Calculated properties

NbTaTiHfB₈ [Pmmm] by DFT (PBE) (remark: doubtful: it includes the strain energy of another functional's geometry) => mixing enthalpy with respect to Pmmm Ti₂TaNbB₈ and Pmmm Hf₂TaNbB₈ 7.250 meV per atom